DFT results

Task: estimate the r2SCAN result for hexagonal Al3MnZr3Si2 (space group P-62m, no. 189).
Answer: elastic constant C33 247.6 GPa, elastic constant C44 122.4 GPa, Poisson's ratio (Voigt–Reuss–Hill average) 0.226, isotropic aggregate VP 7.067 km/s, shear sound speed (polycrystalline) 4.208 km/s and θD from elastic constants 543.3 K

Q: What does PBEsol give for Zr6RuSi2 (space group P-62m) (on the lattice of Zr6RuGa2)?
A: The elastic constant C33 is 166.1 GPa, the elastic constant C44 is 70.32 GPa, the Poisson's ratio (Voigt–Reuss–Hill average) is 0.292, the isotropic aggregate VP is 5.409 km/s, the shear sound speed (polycrystalline) is 2.933 km/s and the θD from elastic constants is 361.3 K.